| formula | system | functional | remark | solute-induced increase in specific grain boundary resistance [fΩ m²] | specific resistance [fΩ m²] | 1 − T̄ (T̄ = mean electron transmission probability) [%] | Landauer G/A [×10¹⁵ S/m²] |
|---|---|---|---|---|---|---|---|
| Ru substituting for Ni at the Σ3 (111)[1-10] symmetric tilt grain boundary in CsCl-type NiAl | boundary loaded with 7.04 solute atoms per nm² | LAK + Landauer transport | the same calculation in r2SCAN missed its lab check on pure metals' clean boundaries; may not be converged | 0.47 | 1.19 | 56.1 | 0.4728 |
| substitutional Ta on Ti sites at the (131) twin boundary in C54 TiSi2 | 2.74 solute atoms per nm², axes named a < b < c | r2SCAN + Landauer transport | this method missed its lab check on pure metals' clean boundaries; the solute hardly binds there; the solute's site lies off the boundary plane; may not be converged | 0.11 | 2.06 | 56.2 | 0.2732 |
| Zn at the Σ5 (310)[001] symmetric tilt grain boundary in bcc Mo | substituting for Mo, 6.37 solute atoms per nm² | PBEsol + Landauer transport | the same calculation in r2SCAN missed its lab check on pure metals' clean boundaries; the solute changed the boundary's structure; may not be converged | 0.589 | 1.23 | 60.8 | 0.4958 |
| copper-containing Σ = 7 (321)[-111] symmetrical tilt boundary in face-centred cubic Ir | substitutional at Ir site, 1.21 solute atoms/nm² | r2SCAN + Landauer transport | this method missed its lab check on pure metals' clean boundaries; may not be converged | 0.068 | 0.823 | 62.2 | 0.7562 |
| Ru at the fcc Cu Σ13(431)[-111] STGB | substitutional at Cu site, 3.07 solute atoms/nm² | r2SCAN + Landauer transport | this method missed its lab check on pure metals' clean boundaries; may not be converged | 0.526 | 0.667 | 43.5 | 0.6524 |
| F at the (114)[1-10] Σ9 STGB of bcc W | solute in interstitial positions, 4.69 per nm² of boundary area | PBEsol + SOC + Landauer transport | the same calculation in r2SCAN missed its lab check on pure metals' clean boundaries; the solute changed the boundary's structure; may not be converged | 0.31 | 1.90 | 60.6 | 0.3180 |
| Cl at the Σ9 (114)[1-10] symmetric tilt grain boundary in fcc Rh | substituting for Rh, 3.26 solute atoms per nm² | PBEsol + Landauer transport | the same calculation in r2SCAN missed its lab check on pure metals' clean boundaries; the solute changed the boundary's structure; may not be converged; the boundary changed form in its last relaxation | 0.11 | 0.529 | 55.5 | 1.048 |
| Mo at the (11-21)[1-100] symmetric tilt grain boundary in hcp Ru | substituting for Ru, 1.19 solute atoms per nm² | r2SCAN + Landauer transport | this method missed its lab check on pure metals' clean boundaries; may not be converged | 0.031 | 0.427 | 40.1 | 0.9386 |
| Ti substituting for Ni at the (101) twin boundary in MnP-type NiSi | 0.99 solute atoms per nm² | LAK + Landauer transport | the same calculation in r2SCAN missed its lab check on pure metals' clean boundaries; a lower structure may exist; may not be converged | 0.020 | 1.78 | 52.3 | 0.2944 |
| Mo_Co at the Σ5 (310)[001] STGB in fluorite-type CoSi2 | boundary loaded with 1.12 solute atoms per nm² | r2SCAN + Landauer transport | this method missed its lab check on pure metals' clean boundaries; a lower structure may exist; a lower, rearranged form isn't counted; may not be converged | 0.26 | 2.61 | 67.5 | 0.2586 |
| W substituted on the Sc site at the Al3Sc (L1₂) Σ3 (112)[1-10] symmetric tilt boundary | boundary loaded with 1.22 solute atoms per nm² | r2SCAN + Landauer transport | this method missed its lab check on pure metals' clean boundaries; may not be converged | 0.25 | 2.03 | 53.2 | 0.2626 |
| Mo substituting for Al at the Σ3 (111)[1-10] symmetric tilt grain boundary in CsCl-type RuAl | boundary loaded with 3.24 solute atoms per nm² | PBEsol + Landauer transport | the same calculation in r2SCAN missed its lab check on pure metals' clean boundaries; the solute hardly binds there; the solute's site lies off the boundary plane; the functionals differ widely on the added resistance; may not be converged | -0.020 | 1.48 | 67.2 | 0.4548 |